According to RPBE//r2SCAN+rVV10, the initially clean β-Si3N4(10-10) surface after adsorption of 0.8 HF molecules per nm² (1.32 nm² surface cell) (remark: a rebuilt layer, which a real surface needn't reach) has a modification-induced vacuum level shift, measured against the potential deep inside the slab of -0.08 eV.
At the HSE06//r2SCAN+rVV10 level, Si(111) with a full top-site Cl termination (one Cl per top Si atom) after adsorbing 3.5 Cl per nm² (1.15 nm² surface cell) (remark: a rebuilt layer, which a real surface needn't reach; r2SCAN+rVV10 missed its lab check on level shifts) shows a modification-induced vacuum level shift, measured against the potential deep inside the slab of 0.24 eV.
At the RPBE//r2SCAN+rVV10 level, m-HfO2(001) with 7.6 bridging OH nm⁻², after Br substitution of 3.8 OH nm⁻² (1.05 nm² surface cell) shows a modification-induced vacuum level shift, measured against the potential deep inside the slab of 1.08 eV.
According to HSE06//r2SCAN+rVV10, fluorinated α-Al2O3 (0001) surface with 15.3 bridging F/nm², after uptake of 4.4 HF/nm² (1.37 nm² surface cell) (remark: a rebuilt layer, which a real surface needn't reach) has a modification-induced vacuum level shift, measured against the potential deep inside the slab of -0.33 eV.